Simulation summary

IrRh3 (Pmmm), (110) surface, 8.8 Å film
functional: HSEsol+SOC
remark: doubtful: it includes the strain energy of another functional's geometry
E_surf: 2.66 J/m^2

NiCo4Fe (P3m1, trigonal), (11-20) slab, film 6.1 angstroms in thickness
functional: MEAM (force field)
E_surf: 2.11 J/m^2

Sc4AsTe4 (C2/m, monoclinic), (0 1 0) slab, film 8.0 angstroms in thickness
functional: r²SCAN
E_surf: 0.80 J/m^2

AlRu2P (Cmcm, orthorhombic), (1 0 0) slab, film 7.7 angstroms in thickness
functional: SOGGA
remark: doubtful: it includes the strain energy of another functional's geometry
E_surf: 2.46 J/m^2